Calculated properties

Task: estimate the LAK on r2SCAN geometries result for an H atom (of a hydroxyl; nearest O at 1.019 and 1.48 Å; its O has Ga at 1.94 Å (which has 3 O), Ga at 2.03 Å (6 O), Zn at 2.10 Å (5 O)) at interstitial H (charge -1; as a hydroxyl; nearest metals Zn at 2.5 Å, Ga at 2.5 Å, Ga at 2.6 Å, Ga at 2.6 Å and Ga at 2.8 Å) in amorphous Ga-Zn oxide (Ga:Zn = 5:1) (remark: such values missed their lab check, which had only other elements; a learned potential made the glass; metals trap two of the electrons).
Answer: electric quadrupole coupling constant C_Q of the ²H nucleus 0.144 MHz and EFG tensor asymmetry 0.05

Q: What does DFT (r2SCAN) give for an H atom (neighbours Zn at 1.60 Å (which has 3 O), Zn at 1.75 Å (4 O); nearest O at 2.58 and 2.63 Å) at an O vacancy holding one H (charge -1; as H on metal; the missing O was bonded to 1 Ga and 2 Zn; nearest metals Zn at 1.6 Å, Ga at 1.7 Å, Zn at 2.1 Å, Zn at 3.2 Å and Ga at 3.3 Å) in amorphous mixed oxide of indium, gallium and zinc in the atomic proportions 1:1:2 (remark: such values missed their lab check, which had only other elements; a learned potential made the glass; it may ionize in a larger cell; metals trap two of the electrons, and in HSE06 such forms are almost never as stable as charge +1)?
A: The electric quadrupole coupling constant C_Q of the ²H nucleus is 0.077 MHz and the EFG tensor asymmetry is 0.21.